compound, symmetry, theory, computed energy band gap [eV]
triclinic Ag1 K1 O8 S2, #2, HSE06, 2.1